Calculated properties

Calculations on a BeSe(110) (F-43m)/HgCdTe2(112) (P-4m2) [zincblende (110)] junction with r2SCAN+rVV10 yield a work of separation of 0.211 J/m², a shortest distance across of 2.54 Å and an interface dipole of 0.366 eV.